Fe6PdNi (space group P4/mmm), -4.5% biaxial strain in the (001) plane
functional: optB88-vdW
density of states within about 0.2 eV of the Fermi level: 1.075 states/eV per atom
spin polarisation near the Fermi level: -50.74 %
largest spin moment on one atom: 2.590 μB